Simulation summary

According to rigid-ion Morse (force field), orthorhombic ordered Mg$_{0.5}$Zn$_{0.5}$Sn$_2$O$_5$ (space group No. 38) (-2% biaxial strain in the (001) plane) has an elastic strain energy of 10.53 meV atom⁻¹ and an average in-plane normal stress (+ tensile, − compressive) of -6.703 GPa.
At the SevenNet-l3i5 (machine-learned potential) level, orthorhombic TiNiSi (space group Pnma) (-0.5% biaxial strain in the (010) plane) shows an elastic strain energy of 0.381 meV atom⁻¹ and an average in-plane normal stress (+ tensile, − compressive) of -0.925 GPa.
According to PBE+D3(BJ), CaF2 (space group Fm-3m) (+1.5% uniaxial strain along [110]) has an elastic strain energy of 0.773 meV atom⁻¹ and a uniaxial normal stress (compression negative) of 1.348 GPa.
At the vdW-DF-cx level, orthorhombic titanium orthosilicate (space group No. 51) (+2.25% biaxial strain in the (001) plane) shows an elastic strain energy of 5.183 meV atom⁻¹ and an average in-plane normal stress (+ tensile, − compressive) of 1.804 GPa.
According to Tersoff (force field), GeSi5 (space group C2/m) (-1% uniaxial strain along [010]) has an elastic strain energy of 0.890 meV atom⁻¹ and a uniaxial normal stress (compression negative) of -1.398 GPa.
At the PET-OMat-S (machine-learned potential) level, tetragonal ordered BaZr$_{0.5}$Ti$_{0.5}$O$_3$ (space group No. 123) (-1.6% biaxial strain in the (100) plane) shows an elastic strain energy of 7.411 meV atom⁻¹ and an average in-plane normal stress (+ tensile, − compressive) of -5.394 GPa.
At the PET-OMAD-S (machine-learned potential) level, monoclinic ordered Ge$_{0.75}$Si$_{1.25}$C (space group No. 6) (+0.8% biaxial strain in the (100) plane) shows an elastic strain energy of 1.065 meV atom⁻¹ and an average in-plane normal stress (+ tensile, − compressive) of 1.587 GPa.
According to SevenNet-l3i5 (machine-learned potential), Pb2ZrTiO6 (space group Amm2) (+2% uniaxial strain along [100]) has an elastic strain energy of 1.853 meV atom⁻¹ and a uniaxial normal stress (compression negative) of 2.151 GPa.
At the EAM (force field) level, hexagonal Cu$_3$Co$_5$ (space group No. 187) (+2.4% biaxial strain in the (0001) plane, other dimensions held) shows an elastic strain energy of 14.21 meV atom⁻¹ and an average in-plane normal stress (+ tensile, − compressive) of 7.704 GPa.
At the rigid-ion Morse (force field) level, monoclinic ordered Ge$_{0.5}$Sn$_{0.25}$Si$_{0.25}$O$_2$ (space group No. 6) (-1% biaxial strain in the (001) plane) shows an elastic strain energy of 2.855 meV atom⁻¹ and an average in-plane normal stress (+ tensile, − compressive) of -4.734 GPa.
According to SevenNet-0 (machine-learned potential), LiBiTi2O6 (space group R3) (+1% biaxial strain in the (0001) plane) has an elastic strain energy of 1.665 meV atom⁻¹ and an average in-plane normal stress (+ tensile, − compressive) of 2.240 GPa.
At the r²SCAN level, 3C-germanium carbide (+3.6% uniaxial strain along [111]) shows an elastic strain energy of 20.48 meV atom⁻¹ and a uniaxial normal stress (compression negative) of 14.89 GPa.
At the Stillinger-Weber (force field) level, monoclinic ordered Cd$_{0.75}$Zn$_{0.25}$Se$_{0.5}$Te$_{0.5}$ (space group No. 8) (-3% uniaxial strain along [001], other dimensions held) shows an elastic strain energy of 7.507 meV atom⁻¹ and a uniaxial normal stress (compression negative) of -2.760 GPa.
According to MACE-MPA-0 (machine-learned potential), hexagonal tungsten monocarbide (space group No. 186) (+3.6% biaxial strain in the (0001) plane) has an elastic strain energy of 49.01 meV atom⁻¹ and an average in-plane normal stress (+ tensile, − compressive) of 16.45 GPa.
According to PET-OMat-S (machine-learned potential), HT-clinoenstatite magnesium metasilicate (-0.5% biaxial strain in the (010) plane) has an elastic strain energy of 0.372 meV atom⁻¹ and an average in-plane normal stress (+ tensile, − compressive) of -1.160 GPa.
According to SevenNet-l3i5 (machine-learned potential), tetragonal Ni$_3$Co$_3$FeMn (space group No. 115) (-3% biaxial strain in the (001) plane, other dimensions held) has an elastic strain energy of 26.88 meV atom⁻¹ and an average in-plane normal stress (+ tensile, − compressive) of -13.64 GPa.
At the MACE-MPA-0 (machine-learned potential) level, γ-CuTi-type AgTi (+1.6% biaxial strain in the (110) plane, other dimensions held) shows an elastic strain energy of 6.163 meV atom⁻¹ and an average in-plane normal stress (+ tensile, − compressive) of 3.327 GPa.
According to r²SCAN, a two-dimensional structure of ordered GaTe$_{0.5}$Se$_{0.5}$ (-0.5% biaxial strain in its plane) has an elastic strain energy of 0.624 meV atom⁻¹ and an average in-plane stress σ$_{2D}$ (+ tensile, − compressive) of -0.451 N/m.
At the EAM (force field) level, orthorhombic Mo$_2$W (space group No. 69) (+4.5% uniaxial strain along [001], other dimensions held) shows an elastic strain energy of 42.52 meV atom⁻¹ and a uniaxial normal stress (compression negative) of 18.42 GPa.
According to GGA-PBE, tetragonal ordered Sc$_{0.5}$Al$_{0.5}$N (space group No. 123) (-2% biaxial strain in the (110) plane) has an elastic strain energy of 12.00 meV atom⁻¹ and an average in-plane normal stress (+ tensile, − compressive) of -9.698 GPa.
According to PET-MAD-S 1.6 (machine-learned potential), rhombohedral GaCuSTe (space group No. 160) (-1% uniaxial strain along [0001]) has an elastic strain energy of 0.649 meV atom⁻¹ and a uniaxial normal stress (compression negative) of -0.897 GPa.
According to revPBE+D3(BJ), InAlPSb (space group Pmm2) (+2% biaxial strain in the (001) plane) has an elastic strain energy of 5.247 meV atom⁻¹ and an average in-plane normal stress (+ tensile, − compressive) of 1.564 GPa.
At the PET-OMat-S (machine-learned potential) level, rhombohedral ordered Cd$_{0.5}$Zn$_{0.5}$Te (space group No. 160) (-1.2% biaxial strain in the (0001) plane) shows an elastic strain energy of 2.267 meV atom⁻¹ and an average in-plane normal stress (+ tensile, − compressive) of -0.929 GPa.
At the rev-vdW-DF2 level, rhombohedral bismuth trisulfide (space group No. 166) (+1.5% biaxial strain in the (0001) plane, other dimensions held) shows an elastic strain energy of 3.927 meV atom⁻¹ and an average in-plane normal stress (+ tensile, − compressive) of 1.655 GPa.